Calculated properties

Zr3Ir6FeCo2 (No. 12) by LDA+SOC (remark: not the ground state; doubtful: it includes the strain energy of another functional's geometry) => mixing energy relative to ZrIr2Co and ZrIr2Fe in the P4/mmm structure 0.350 meV/atom
Zr3Ir6Fe2Co (C2/m) by LDA+SOC (remark: doubtful: it includes the strain energy of another functional's geometry) => mixing energy relative to ZrIr2Co and ZrIr2Fe in the P4/mmm structure 0.851 meV/atom